{"formula": "ScSiSe3", "sg": "R-3", "case": "holes", "xc": "r²SCAN with spin–orbit coupling", "remark": "The undoped crystal's own electrons and holes change the coefficient by 10 μV/K or more up to 10¹⁸ per cm³ at 900 K, and the second set's often at heavier doping and lower temperature too. Those values hang on the gap, and on giving electrons and holes the same relaxation time. r2SCAN usually makes a gap too narrow. HSE06 gives these bands a gap of 2.02 eV", "thermopower at 600 K for a doping level of 1e+18 cm⁻³ [μV K⁻¹]": 766, "thermopower at 600 K for a doping level of 1e+19 cm⁻³ [μV K⁻¹]": 568, "thermopower at 600 K for a doping level of 1e+20 cm⁻³ [μV K⁻¹]": 370, "thermopower at 600 K for a doping level of 1e+21 cm⁻³ [μV K⁻¹]": 172}
{"formula": "ordered Sr0.5Ca0.5As", "sg": "P-62m", "case": "electrons", "xc": "r²SCAN with spin–orbit coupling", "remark": "The undoped crystal's own electrons and holes change the coefficient by 10 μV/K or more up to 10¹⁸ per cm³ at 300 K, up to 10¹⁹ at 600 K and up to 10²⁰ at 900 K, and the second set's often at heavier doping and lower temperature too. Those values hang on the gap, and on giving electrons and holes the same relaxation time. r2SCAN usually makes a gap too narrow. HSE06 gives these bands a gap of 0.57 eV", "thermopower at 600 K for a doping level of 1e+18 cm⁻³ [μV K⁻¹]": -244, "thermopower at 600 K for a doping level of 1e+19 cm⁻³ [μV K⁻¹]": -352, "thermopower at 600 K for a doping level of 1e+20 cm⁻³ [μV K⁻¹]": -255, "thermopower at 600 K for a doping level of 1e+21 cm⁻³ [μV K⁻¹]": -64}
{"formula": "Ba3F16Mg4Sr", "sg": "Cm", "case": "electrons", "xc": "r²SCAN with spin–orbit coupling", "thermopower at 600 K for a doping level of 1e+18 cm⁻³ [μV K⁻¹]": -507, "thermopower at 600 K for a doping level of 1e+19 cm⁻³ [μV K⁻¹]": -311, "thermopower at 600 K for a doping level of 1e+20 cm⁻³ [μV K⁻¹]": -134}
{"formula": "Al4C5Zr2", "sg": "R-3m", "case": "holes", "xc": "r²SCAN with spin–orbit coupling", "remark": "The undoped crystal's own electrons and holes change the coefficient by 10 μV/K or more up to 10²¹ per cm³ at 300 K, up to 10²¹ at 600 K and up to 10²¹ at 900 K, and the second set's often at heavier doping and lower temperature too. Those values, of which some even have their sign reversed, hang on the overlap, and on giving electrons and holes the same relaxation time. r2SCAN can close a real gap. HSE06 gives these bands no gap", "thermopower at 600 K for a doping level of 1e+18 cm⁻³ [μV K⁻¹]": -5, "thermopower at 600 K for a doping level of 1e+19 cm⁻³ [μV K⁻¹]": -5, "thermopower at 600 K for a doping level of 1e+20 cm⁻³ [μV K⁻¹]": -5, "thermopower at 600 K for a doping level of 1e+21 cm⁻³ [μV K⁻¹]": -2}
{"formula": "monazite-type O4PY", "case": "holes", "xc": "r²SCAN with spin–orbit coupling", "remark": "The holes are so heavy that they may hop rather than move in bands, which the calculation assumes", "thermopower at 600 K for a doping level of 1e+18 cm⁻³ [μV K⁻¹]": 789, "thermopower at 600 K for a doping level of 1e+19 cm⁻³ [μV K⁻¹]": 590, "thermopower at 600 K for a doping level of 1e+20 cm⁻³ [μV K⁻¹]": 392, "thermopower at 600 K for a doping level of 1e+21 cm⁻³ [μV K⁻¹]": 194}
{"formula": "monoclinic As2Zn", "case": "electrons", "xc": "HSE06 with spin–orbit coupling", "thermopower at 600 K for a doping level of 1e+18 cm⁻³ [μV K⁻¹]": -407, "thermopower at 600 K for a doping level of 1e+19 cm⁻³ [μV K⁻¹]": -230, "thermopower at 600 K for a doping level of 1e+20 cm⁻³ [μV K⁻¹]": -142, "thermopower at 600 K for a doping level of 1e+21 cm⁻³ [μV K⁻¹]": -68}
{"formula": "Rh2O3(II)-type Al2O3", "case": "holes", "xc": "r²SCAN with spin–orbit coupling", "thermopower at 600 K for a doping level of 1e+18 cm⁻³ [μV K⁻¹]": 812, "thermopower at 600 K for a doping level of 1e+19 cm⁻³ [μV K⁻¹]": 614, "thermopower at 600 K for a doping level of 1e+20 cm⁻³ [μV K⁻¹]": 418, "thermopower at 600 K for a doping level of 1e+21 cm⁻³ [μV K⁻¹]": 241}
{"formula": "C8H16Au2N8Zn", "sg": "C2/m", "case": "holes", "xc": "r²SCAN with spin–orbit coupling", "thermopower at 600 K for a doping level of 1e+18 cm⁻³ [μV K⁻¹]": 647, "thermopower at 600 K for a doping level of 1e+19 cm⁻³ [μV K⁻¹]": 448, "thermopower at 600 K for a doping level of 1e+20 cm⁻³ [μV K⁻¹]": 248, "thermopower at 600 K for a doping level of 1e+21 cm⁻³ [μV K⁻¹]": 29}
{"formula": "TlVO2(SO4)·3H2O", "sg": "P2_1", "case": "holes", "xc": "r²SCAN with spin–orbit coupling", "remark": "The holes are so heavy that they may hop rather than move in bands, which the calculation assumes", "thermopower at 600 K for a doping level of 1e+18 cm⁻³ [μV K⁻¹]": 787, "thermopower at 600 K for a doping level of 1e+19 cm⁻³ [μV K⁻¹]": 588, "thermopower at 600 K for a doping level of 1e+20 cm⁻³ [μV K⁻¹]": 389, "thermopower at 600 K for a doping level of 1e+21 cm⁻³ [μV K⁻¹]": 187}
{"formula": "BaHfS3", "sg": "Pnma", "case": "holes", "xc": "r²SCAN with spin–orbit coupling", "thermopower at 600 K for a doping level of 1e+18 cm⁻³ [μV K⁻¹]": 749, "thermopower at 600 K for a doping level of 1e+19 cm⁻³ [μV K⁻¹]": 551, "thermopower at 600 K for a doping level of 1e+20 cm⁻³ [μV K⁻¹]": 358, "thermopower at 600 K for a doping level of 1e+21 cm⁻³ [μV K⁻¹]": 179}
{"formula": "ordered Mg0.5Cd0.5O", "sg": "Cm", "case": "holes", "xc": "r²SCAN with spin–orbit coupling", "thermopower at 600 K for a doping level of 1e+18 cm⁻³ [μV K⁻¹]": 748, "thermopower at 600 K for a doping level of 1e+19 cm⁻³ [μV K⁻¹]": 550, "thermopower at 600 K for a doping level of 1e+20 cm⁻³ [μV K⁻¹]": 351, "thermopower at 600 K for a doping level of 1e+21 cm⁻³ [μV K⁻¹]": 154}
{"formula": "Ba2In2O5", "sg": "P4/mmm", "case": "electrons", "xc": "HSE06 with spin–orbit coupling", "thermopower at 600 K for a doping level of 1e+18 cm⁻³ [μV K⁻¹]": -407, "thermopower at 600 K for a doping level of 1e+19 cm⁻³ [μV K⁻¹]": -217, "thermopower at 600 K for a doping level of 1e+20 cm⁻³ [μV K⁻¹]": -73}
{"formula": "Li4Ca(BO3)2", "sg": "Pnnm", "case": "holes", "xc": "r²SCAN with spin–orbit coupling", "remark": "The holes are so heavy that they may hop rather than move in bands, which the calculation assumes", "thermopower at 600 K for a doping level of 1e+18 cm⁻³ [μV K⁻¹]": 894, "thermopower at 600 K for a doping level of 1e+19 cm⁻³ [μV K⁻¹]": 696, "thermopower at 600 K for a doping level of 1e+20 cm⁻³ [μV K⁻¹]": 497, "thermopower at 600 K for a doping level of 1e+21 cm⁻³ [μV K⁻¹]": 299}
{"formula": "Ba2S4Ti", "sg": "Pnma", "case": "holes", "xc": "r²SCAN with spin–orbit coupling", "thermopower at 600 K for a doping level of 1e+18 cm⁻³ [μV K⁻¹]": 700, "thermopower at 600 K for a doping level of 1e+19 cm⁻³ [μV K⁻¹]": 503, "thermopower at 600 K for a doping level of 1e+20 cm⁻³ [μV K⁻¹]": 311, "thermopower at 600 K for a doping level of 1e+21 cm⁻³ [μV K⁻¹]": 140}
{"formula": "ordered inverse spinel In2MgO4", "sg": "P4_122", "case": "holes", "xc": "r²SCAN with spin–orbit coupling", "thermopower at 600 K for a doping level of 1e+18 cm⁻³ [μV K⁻¹]": 831, "thermopower at 600 K for a doping level of 1e+19 cm⁻³ [μV K⁻¹]": 632, "thermopower at 600 K for a doping level of 1e+20 cm⁻³ [μV K⁻¹]": 434, "thermopower at 600 K for a doping level of 1e+21 cm⁻³ [μV K⁻¹]": 238}
{"formula": "SrNb2O3(PO4)2", "sg": "R-3m", "case": "electrons", "xc": "r²SCAN with spin–orbit coupling", "thermopower at 600 K for a doping level of 1e+18 cm⁻³ [μV K⁻¹]": -689, "thermopower at 600 K for a doping level of 1e+19 cm⁻³ [μV K⁻¹]": -492, "thermopower at 600 K for a doping level of 1e+20 cm⁻³ [μV K⁻¹]": -309, "thermopower at 600 K for a doping level of 1e+21 cm⁻³ [μV K⁻¹]": -183}